Mg_Si substitutional defect at the (131) twin boundary in C54-type TiSi2, lowest-energy site, 1 solute per 0.73 nm², a < b < c setting | r2SCAN meta-GGA | distance from the Mg solute to the nearest Si atom: 2.61 angstrom | distance from the Mg solute to the nearest Ti atom: 2.78 angstrom | Bader charge of solute Mg: 1.55 e | Voronoi volume VV of solute Mg: 15.2 Å3